compound & symmetry & case & method & calculated E$_{gap}$ [eV] \\
\hline
ScSeCl & Pmmn & 2D form, 2 layers & EV93 & 1.70 \\